Simulation summary

r2SCAN run on ZrAu4 intermetallic (space group Pnma), one gold and one zirconium atom with their lattice sites swapped, charge: 0 finished: formation energy of a close antisite pair = 1.36 eV
r2SCAN with HSE06 band edges run on AlO6SbSn (space group P-31c), Mn on the Sn site (MnSn) (remark: further charges may be stable) finished: FWHM at 300 K of the luminescence from hole capture by a centre of charge -1 = 0.65 eV
HSE06 run on C22H24CuN4O4(111) surface (space group P-1), top layer a half layer of H, then a half layer of H and H, from the bulk band edges finished: E_vac − E_CBM = 2.60 eV
HSE06 run on hafnium zirconium oxide (HfZrO4) (space group Pc), Mg–F complex (MgHf–FO), long-range-ordered alloy finished: binding energy E_b (Fermi energy at mid-gap, positive if bound) = 0.85 eV, binding energy E_b (Fermi energy at the conduction band edge, positive if bound) = 0.26 eV
r2SCAN+rVV10 with HSE06 band edges run on barium calcium aluminum arsenide (Ba2CaAl2As4) (space group C2/m), C on the As site (CAs), Wyckoff position 4i (0.21, 0, 0.18), at the chemical potential limit that most favours the defect finished: formation energy E_f of the defect with charge 0 for a Fermi level at the top of the valence band = 2.49 eV, formation energy E_f of the defect with charge -1 for a Fermi level at the top of the valence band = 2.52 eV
r2SCAN run on η-carbide-type Fe3Mo3N, dilute C on the N site (CN) (remark: with a chemical potential of -1.09 eV for the replaced atom) finished: ΔH_sol (elemental solute reference) = -0.17 eV
r2SCAN run on HoCu4Ag intermetallic (space group F-43m), (111) surface, top layer Ag, then Cu and, on the other side, top layer 3 Cu, then Ho finished: average surface energy = 1.53 J m⁻², mean tensile surface stress averaged over in-plane directions = 0.7 N/m
r2SCAN run on HoCuPb (space group P63mc), (10-10) surface, ending in half a plane of Ho over CuPb finished: perpendicular relaxation of the outermost holmium atoms away from the slab's central plane = -0.53 Å